{"compound": "Cs2Cu2GeBr6", "space_group": "C2/m", "method": "hybrid DFT (HSE06)", "calculated E_g [eV]": 2.03}
{"compound": "CaLaY2Se4", "space_group": "P2/m", "method": "r2SCAN+rVV10", "calculated E_g [eV]": 0.00}
{"compound": "NH4V3O8", "space_group": "P2_1/m", "method": "hybrid DFT (HSE06)", "calculated E_g [eV]": 3.45}
{"compound": "Ag5Au", "space_group": "Cmmm", "method": "DFT (r2SCAN)", "calculated E_g [eV]": 0.00}
{"compound": "KSr2TiCl8", "space_group": "P2/m", "method": "hybrid DFT (HSE06)", "calculated E_g [eV]": 2.78}
{"compound": "BaAuNpO6", "space_group": "C2", "method": "hybrid DFT (HSE06)", "calculated E_g [eV]": 2.55}
{"compound": "CeInSe2", "space_group": "R-3m", "method": "hybrid DFT (HSE06)", "calculated E_g [eV]": 1.47}
{"compound": "CsSrPdF6", "space_group": "Imma", "method": "DFT (r2SCAN)", "calculated E_g [eV]": 1.49}